{"formula": "MoWO6", "sg": "No. 7", "xc": "derived from perturbation theory for the dielectric response (r²SCAN)", "maximum principal refractive index n_max": 2.56, "largest principal component of the Born dynamical charge on molybdenum [e]": 9.78}
{"formula": "Zn3Tl2SeS4", "sg": "No. 160", "xc": "r²SCAN+rVV10", "largest principal effective mass of holes [m_0]": 1.80, "splitting between the top two valence bands at the VBM [eV]": 0.24, "minimum energy separation to the next conduction band for states near the CBM [eV]": 0.93, "minimum energy spacing between the highest and second-highest valence bands near the band edge [eV]": 0.04, "larger of the average electron and hole effective masses [m_0]": 1.05, "electron–hole directional contrast": 6.1}
{"formula": "RbBrClF", "sg": "No. 8", "xc": "HSE06 hybrid DFT", "theoretical min. direct gap [eV]": 4.36}
{"formula": "Ta2O3F4", "sg": "No. 83", "xc": "HSE06 hybrid DFT", "high-frequency dielectric constant": 2.76, "min ω_opt(Γ) [cm^-1]": 49, "highest phonon frequency at Γ with the non-analytical term correction [cm^-1]": 984}
{"formula": "OsTh2C2", "sg": "No. 139", "xc": "vdW-DF3-opt2", "theoretical VBM–CBM gap [eV]": 0.00}
{"formula": "Ni2HfSc2Ge3", "sg": "No. 63", "xc": "r2SCAN meta-GGA", "average volume per atom [Å³/atom]": 16.2}
{"formula": "PdSeO4", "sg": "No. 15", "xc": "r²SCAN+rVV10 with independent particles and HSE06's gap, at long wavelengths", "zero-frequency birefringence at the independent-particle level": 0.230, "index of refraction n(λ → ∞) at the independent-particle level": 1.99}
{"formula": "KSr3BiO6", "sg": "C2", "xc": "r2SCAN meta-GGA", "average volume per atom [Å³/atom]": 17.9}
{"formula": "Zr2PCl2", "sg": "No. 166", "xc": "r2SCAN meta-GGA", "current spin polarization (I_maj − I_min)/(I_maj + I_min) [%]": 0.0, "minimum plasma frequency over all directions [eV]": 0.16, "largest principal plasma frequency [eV]": 2.14, "electron mean free path–resistivity product λρ_0 [10⁻¹⁶ Ω m²]": 37.8, "ρ × λ (best axis) [10⁻¹⁶ Ω m²]": 25.3, "root mean square Fermi velocity [10⁵ m/s]": 2.32}
{"formula": "Li2CdSiTe4", "sg": "I-42m", "xc": "HSE06 hybrid DFT", "net magnetization [μB per atom]": 0.00}
{"formula": "NaCuHfSeS2", "sg": "Cmcm", "xc": "r2SCAN meta-GGA", "average volume per atom [Å³/atom]": 20.4}
{"formula": "AlGaPd", "sg": "No. 62", "xc": "r2SCAN meta-GGA", "flat-surface solar absorptance [%]": 19, "plasmonic figure of merit −ε′/ε″ at 633 nm": 3.65, "reflectivity R(λ = 633 nm) [%]": 88, "daylight transmittance at a film thickness of 10 nm [%]": 53, "reflectivity difference ΔR between polarisations at λ = 633 nm [points]": 1}